First-principles data

[HSE06 hybrid DFT] ZnSO4 (Pnma, #62), O-site As (AsO) (site 2 of 3), 6.25% As (remark: doubtful): theoretical max. energy gap near EF = 2.140 eV
[r2SCAN meta-GGA] Mg3Y2Si3N8 (Pm, #6), Si-site Al (AlSi) (site 2 of 2), 1 in 6: theoretical max. energy gap near EF = 1.794 eV, theoretical electronic gap between occupied and empty levels = 0.000 eV
[DD-r²SCANH] Fr3TeSe (P3, #143), neutral Fr vacancy (VFr) (site 2 of 2), 30-atom cell: theoretical max. energy gap near EF = 1.785 eV, maximum spin magnetic moment on a single atom = 0.224 μ_B
[HSE06 hybrid DFT] alpha-CuInSe2, In-site Bi (BiIn), 1 in 8: theoretical max. energy gap near EF = 0.714 eV, theoretical electronic gap between occupied and empty levels = 0.714 eV [experiment: undoped CuInSe2 (I-42d): band gap 1.01 eV]
[HSE06 hybrid DFT] H3Sn2PCO3Cl2 (P-1, #2), P-site Si (SiP), 1 in 4: theoretical max. energy gap near EF = 2.720 eV, theoretical electronic gap between occupied and empty levels = 1.367 eV, total spin moment per cell = 1 μ_B, maximum spin magnetic moment on a single atom = 0.165 μ_B
[DFT (PBEsol)] Y2O2Te (I4/mmm): theoretical max. energy gap near EF = 1.022 eV, theoretical electronic gap between occupied and empty levels = 1.022 eV
[r²SCAN+D3(BJ)] NbVO5 (Pnma), Ir substituting for Nb, 1 in 4: theoretical max. energy gap near EF = 0.718 eV, theoretical electronic gap between occupied and empty levels = 0.000 eV
[r2SCAN meta-GGA] AlGe9Si2 (P-1, #2), far pair: theoretical max. energy gap near EF = 0.229 eV, theoretical electronic gap between occupied and empty levels = 0.000 eV
[HSE06 hybrid DFT] ZrSe2I2, 2D form: theoretical max. energy gap near EF = 2.184 eV, theoretical electronic gap between occupied and empty levels = 2.184 eV
[HLE16] double perovskite MgLa2GeO6, La-site Cd (CdLa), 1 in 6: theoretical max. energy gap near EF = 1.903 eV, theoretical electronic gap between occupied and empty levels = 0.000 eV
[vdW-DF-C09] MgCdZn4S6 (R3), neutral S vacancy (next to 1 Cd, 1 Mg and 2 Zn), 48-atom cell: theoretical max. energy gap near EF = 2.259 eV, theoretical electronic gap between occupied and empty levels = 2.259 eV
[HSE06 hybrid DFT] YFe4P11Se (Cm, #8): theoretical max. energy gap near EF = 0.323 eV, theoretical electronic gap between occupied and empty levels = 0.323 eV
[BEEF-vdW] Mg3Zn4Se7 (R3m, #160), neutral Se vacancy (VSe) (site 4 of 7), 42-atom cell: theoretical max. energy gap near EF = 1.558 eV, theoretical electronic gap between occupied and empty levels = 1.558 eV
[HSE12] Li2BaGeO4 (I-42m): theoretical max. energy gap near EF = 6.183 eV, theoretical electronic gap between occupied and empty levels = 6.183 eV
[r²SCAN+D3(BJ)] alpha-CuP2O4H4, P-site Si (SiP), 12.5% Si: theoretical max. energy gap near EF = 3.163 eV, theoretical electronic gap between occupied and empty levels = 0.229 eV
[r²SCAN+rVV10] Cd3HgTe4 (I-42m, #121), Te-site Se (SeTe), 1 in 16: theoretical max. energy gap near EF = 0.645 eV, theoretical electronic gap between occupied and empty levels = 0.645 eV [experiment: Cd0.75Hg0.25Te (alloy, F-43m): optical gap 1.15 eV (film, electrodeposited as x = 0.72, annealed at 300 C with Hg loss, optical absorption)]
[HSE12] Na2ZrGe2O7 (P-1, #2), O-site S (SO) (site 4 of 7), 1 in 14: theoretical max. energy gap near EF = 5.425 eV, theoretical electronic gap between occupied and empty levels = 5.425 eV
[DFT-LDA] Cu2ZnSiSe4 (Pmn21): theoretical max. energy gap near EF = 0.340 eV, theoretical electronic gap between occupied and empty levels = 0.340 eV [experiment: band gap 2.15 eV (wurtz-stannite, indirect, E perpendicular to c, extrapolated to 0 K)]
[HSE06 hybrid DFT] ZnTe (P6422), Sn substituting for Zn, 1 in 12: theoretical max. energy gap near EF = 0.795 eV, theoretical electronic gap between occupied and empty levels = 0.795 eV [experiment: undoped ZnTe (cubic, F-43m): band gap 2.25 eV (300 K)]
[DD-r²SCANH] LaInF6 (Fm-3m, #225): theoretical max. energy gap near EF = 11.99 eV, theoretical electronic gap between occupied and empty levels = 11.99 eV
[r²SCAN+D3(BJ)] La3YO6 (R-3, #148), La-site Zr (ZrLa), 1 in 12: theoretical max. energy gap near EF = 3.443 eV, theoretical electronic gap between occupied and empty levels = 0.553 eV
[HSE06 hybrid DFT] K2Ca2PAs (P4mm, #99), As-site Ge (GeAs), 1 in 4: theoretical max. energy gap near EF = 1.104 eV, theoretical electronic gap between occupied and empty levels = 0.000 eV, total spin moment per cell = 1 μ_B, maximum spin magnetic moment on a single atom = 0.463 μ_B
[evGW0@r²SCAN] MgZnO2 (P-4m2): theoretical max. energy gap near EF = 4.176 eV, theoretical electronic gap between occupied and empty levels = 4.176 eV [experiment: Mg0.5Zn0.5O (alloy): band gap 4.5 eV (film, metastable solid solution)]
[vdW-DF3-opt2] elpasolite Rb2NaAlF6 (Fm-3m, #225), Al-site As (AsAl), 1 in 4: theoretical max. energy gap near EF = 5.144 eV, theoretical electronic gap between occupied and empty levels = 5.144 eV